Calculated properties

Crystal & Case & Method & Remark & Result \\
\hline
Cl substituting for Al at the Σ5 (310)[001] symmetric tilt grain boundary in CsCl-type IrAl & substituting on the most open Al site, one solute atom per 0.85 nm² & r2SCAN & not checked against measurements & segregation energy from a substitutional site in bulk IrAl (negative if bound) -2.13 eV \\
O-covered Mo(110) (0.50 ML, threefold sites, 2×1) & surface Mo atom (bonded to 2 O and 10 Mo, and to Cl of the adsorbate; 1.1 Å below the adsorbate-free surface's top heavy atom; one of 2 alike) beside intact adsorbed TaCl5, coverage 0.89 per nm² & PBEsol ΔSCF on r²SCAN+rVV10 geometries & its lab check passed, but had no case like this; at best metastable, as a reacted form is lower & core-level Mo 3d5/2 binding energy (from the Fermi level, calibrated to one measured line) 228.26 eV; core-level Mo 3d5/2 binding-energy shift (relative to the substrate's own line) 0.37 eV \\